compound & symmetry & case & method & ionization potential (same functional as the slab calculation) [eV] & electron affinity (EA) from the exchange-correlation functional used for the slab [eV] \\
\hline
CdCl2 & C2/m, #12 & (201) surface, against: Si & r2SCAN+rVV10 & 8.79 & 5.14 \\